Computed values

Compound	Case	Theory	Remark	Result
amorphous InGaZnO4 of low density (5.53 g/cm³)	O atom (bonded to 3 In at 2.09 to 2.16 Å), defect-free, quenched sample 3	DFT (r2SCAN)	such values missed their lab check; a learned potential made the glass	¹⁷O quadrupolar coupling constant C_Q 3.17 MHz; quadrupole asymmetry parameter η 0.30
otherwise H-terminated Si(110)	band of the Si-H stretch of SiH bonded to three Si (2 modes per cell) at the reacting site before the step SiH2Cl2(g) → SiH2Cl* + Cl* (at two bonded surface atoms (bare Ge and bare Ge)), in-plane cell area of 1.3 nm²	rev-vdW-DF2	-	average length of the stretching bonds 1.509 Å
Σ33 (554)[1-10] symmetric tilt grain boundary in bcc W	-	DFT (r2SCAN)	this method missed its lab check	grain boundary energy 2.772 J m-2; ΔV/A 0.32 Å
bare Ru(0001)	band of the symmetric Ru-O stretch of O bonded to C and three Ru (mixed with the skeletal bend at Ru bonded to O and 9 Ru; motion of the slab's own bonds; one mode per cell) at the reacting site before the step OMe* + H* → MeOH (earlier: MeOH dissociates at a bond to H), 1.0 nm² cell	rev-vdW-DF2	not checked against measurements	surface-normal component of the infrared intensity per cell 0.3 km/mol